DFT results

| Compound | System | Theory | Remark | Result |
|---|---|---|---|---|
| N diffusion into the Rh(110) surface | 1.6 × 10¹⁴ N atoms/cm², migration from the most favorable site no deeper than 2.15 Å to the most favorable one 2.15–4.3 Å deep | r2SCAN+rVV10 + harmonic transition-state theory on rescaled rev-vdW-DF2 geometries and vibrations | run without spin, though it may be magnetic | log₁₀(k/s⁻¹) at 200 °C -12.0; log₁₀(k/s⁻¹) at 300 °C -7.7; log₁₀(k/s⁻¹) at 400 °C -4.6 |
| outward diffusion of F at the Si-terminated CoSi2(111) surface | 2.0 F atoms/nm², from its most stable site 2.58 to 5.16 Å deep to that up to 2.58 Å deep | BEEF-vdW + harmonic transition-state theory on rescaled rev-vdW-DF2 geometries and vibrations | not checked against measurements; the thin clean slab is slightly more stable with its upper planes slid | log₁₀(k/s⁻¹) at 200 °C 8.1; log₁₀(k/s⁻¹) at 300 °C 8.9; log₁₀(k/s⁻¹) at 400 °C 9.5 |
| inward diffusion of C at the Al/Rh-terminated RhAl(110) surface | 1.3 C atoms/nm², from its most stable site on the surface to that up to 2.15 Å deep | RPBE + harmonic transition-state theory on rescaled rev-vdW-DF2 geometries and vibrations | not checked against measurements; a lower route may have been missed | log₁₀(k/s⁻¹) at 200 °C 0.3; log₁₀(k/s⁻¹) at 300 °C 2.4; log₁₀(k/s⁻¹) at 400 °C 4.0 |
| outward hopping of atomic carbon at the Si-terminated C54-type TiSi₂(111) surface | axes a < b < c, 1.5 C atoms/nm², from its most stable site up to 2.15 Å deep to that on the surface | RPBE + harmonic transition-state theory on rescaled rev-vdW-DF2 geometries and vibrations | not checked against measurements; the clean surface is partly reconstructed; a host atom moved far off its site | log₁₀(k/s⁻¹) at 200 °C 6.7; log₁₀(k/s⁻¹) at 300 °C 7.8; log₁₀(k/s⁻¹) at 400 °C 8.5 |
| outward diffusion of H at the Ni/Si-terminated NiSi(010) surface | axes b < a < c, 1.7 H atoms/nm², from its most stable site 2.15 to 4.3 Å deep to that up to 2.15 Å deep, no tunneling | rev-vdW-DF2 + harmonic transition-state theory | not checked against measurements | log₁₀(k/s⁻¹) at 200 °C 11.2; log₁₀(k/s⁻¹) at 300 °C 11.6; log₁₀(k/s⁻¹) at 400 °C 11.8 |
| OH-containing amorphous SiO₂ (OH/Si molar ratio 1/6, cell composition Si₃₆O₇₅H₆) | reaction Si-OH + NH3 → Si-NH2 + H2O of one molecule with one Si-OH bond, for cleavage of one typical Si–O bond of length 1.61 Å, Si center bound to 4 O, departing O bound to 1 H and 1 Si, Si–O–H angle 125° | transition-state theory on r2SCAN+rVV10 | not checked against measurements; the glass is a bond-switching model; may be several orders of magnitude too high; no tunnelling or back reaction | log10(k/s⁻¹) at 25 °C, with the molecule already next to the bond -8.1; base-10 logarithm of the per-bond reaction rate in s⁻¹ under equilibrium with the gas phase (p = 1 bar, T = 25 °C) -15.3 |
| outward diffusion of H at the ferromagnetic Ni(111) surface | 2.1 H atoms/nm², from its most stable site 2.15 to 4.3 Å deep to that up to 2.15 Å deep, no tunneling | RPBE + harmonic transition-state theory on rescaled rev-vdW-DF2 geometries and vibrations | - | log₁₀(k/s⁻¹) at 200 °C 7.6; log₁₀(k/s⁻¹) at 300 °C 8.5; log₁₀(k/s⁻¹) at 400 °C 9.2 |
| outward migration of carbon at Ir(100) | 1.7 C atoms/nm², from the lowest-energy site at a depth of 2.15–4.3 Å to the lowest-energy site within 2.15 Å below the surface | BEEF-vdW + harmonic transition-state theory on rescaled rev-vdW-DF2 geometries and vibrations | the real surface reconstructs, unlike this one | log₁₀(k/s⁻¹) at 200 °C -5.9; log₁₀(k/s⁻¹) at 300 °C -2.6; log₁₀(k/s⁻¹) at 400 °C -0.3 |
| outward migration of hydrogen at Al(111) | from the most stable absorbed state of H at depth 2.15–4.3 Å to that at depth ≤ 2.15 Å, at 2.0 atoms/nm², tunneling ignored | r2SCAN+rVV10 + harmonic transition-state theory on rescaled rev-vdW-DF2 geometries and vibrations | - | log₁₀(k/s⁻¹) at 200 °C 9.2; log₁₀(k/s⁻¹) at 300 °C 9.9; log₁₀(k/s⁻¹) at 400 °C 10.4 |
| a-SiBCN containing 8 at.% H (Si₂₈B₂₄N₅₄C₈H₁₀ cell) | reaction Si-N + NH3 → Si-NH2 + H-N of one molecule with one Si-N bond, for one 1.74 Å Si–N linkage taken as typical, its attacked Si having 4 bonds to N and its outgoing N having 1 to B and 2 to Si, at 116° and 121° to the linkage | transition-state theory on r2SCAN+rVV10 | not checked against measurements; the glass is a bond-switching model; other bonds change too; this glass's gap and easiest reactions may be those of defects; the attacked bond doesn't fully break; no tunnelling or back reaction | log10(k/s⁻¹) at 400 °C, with the molecule already next to the bond -0.1; base-10 logarithm of the per-bond reaction rate in s⁻¹ under equilibrium with the gas phase (p = 1 bar, T = 400 °C) -12.6; log10(k/s⁻¹) at 900 °C, with the molecule already next to the bond 5.6; base-10 logarithm of the per-bond reaction rate in s⁻¹ under equilibrium with the gas phase (p = 1 bar, T = 900 °C) -5.2 |
| gas-phase reaction Al(N(CH3)2)2F → AlH(N(CH3)2)F + CH3NCH2 | - | transition-state theory on ωB97M(2)//PBE0-D3(BJ) with Lindemann falloff | the same calculation in ωB97M-V missed its lab check on main-group rates | lg(k/s⁻¹) at 300 °C in 100 Pa of N₂ -2.9 |
| outward diffusion of O at the Al-terminated θ-CuAl2(001) surface | the most weakly bound atom of an adsorbed layer of 5.5 O atoms/nm² (4 per cell), with the others left on the surface, from its most stable site up to 2.15 Å deep to that on the surface | rev-vdW-DF2 + harmonic transition-state theory | not checked against measurements | log₁₀(k/s⁻¹) at 200 °C 3.2; log₁₀(k/s⁻¹) at 300 °C 4.9; log₁₀(k/s⁻¹) at 400 °C 6.1 |